Calculated properties

| Formula | System | Method | Remark | Result |
|---|---|---|---|---|
| bare tungsten(110) | reaction [C5H14NSi]* + Hf(NEtMe)4 → NEtMe* + [C5H14NSi]Hf(NEtMe)3* (Hf(NEtMe)4 = tetrakis(ethylmethylamido)hafnium) at a full inhibitor layer of (dimethylamino)trimethylsilane (bound by SiMe3(NMe2) → SiC5H14N* + ½ H2; 2.0 per nm²), lateral cell area: 1.48 nm² | rev-vdW-DF2//r2SCAN+rVV10 | not checked against measurements; from a constrained structure, not a true saddle | transition-state energy (relative to the separated reactants) 1.97 eV |
| OH-terminated amorphous Al2O3 (7.2 OH nm⁻²) | reaction O-H* + SiH3Cl → O-SiH3* + HCl, lateral cell area: 1.11 nm² | rev-vdW-DF2//r2SCAN+rVV10 | r2SCAN+rVV10 missed its lab check on barriers; a higher saddle may lie on the way; one patch of a glass that a learned potential made; other bonds change too; the saddle may be that of another motion; the slab has a lower form | transition-state energy (relative to the separated reactants) -0.21 eV |
| bare Mo(110) | reaction MoOCl4 → MoOCl3* + Cl* at a full inhibitor layer of butylphosphonic acid (bound by BuPO3H2 → PC4H10O3* + ½ H2; 5.9 per nm²), less one molecule per cell,, 1.54 nm² cell | optB88-vdW//r2SCAN+rVV10 | not checked against measurements; the inhibitors move aside, over an unknown barrier; the reference layer relaxed to a lower form; the top may be a constrained point on the way into the layer | transition-state energy (relative to the separated reactants) -0.65 eV |
| amorphous silicon oxycarbide with 9% C and no H (modelled as Si42C10O64) | reaction Si-C + HF → Si-F + H-C of one molecule with one Si-C bond, at one 1.89 Å bond picked as typical, with the attacked Si bonded to 2 O and 2 C, and the leaving C to 4 Si at angles of 84°, 103° and 112° to the bond | rev-vdW-DF2 on r2SCAN+rVV10 geometries | barely checked against measurements; the glass is a bond-switching model; probably about 0.2 eV too low, to judge by coupled cluster on molecules | transition-state energy (relative to the free gas and the empty glass) 2.26 eV; activation barrier (from the molecule's lowest state beside the bond) 2.02 eV |